When Ti<sub>3</sub>Ir<sub>4</sub>In in P4/mmm, #123 is calculated with r2SCAN, the N(E) within ~0.4 eV of E<sub>F</sub> is 0.586 states/eV per atom.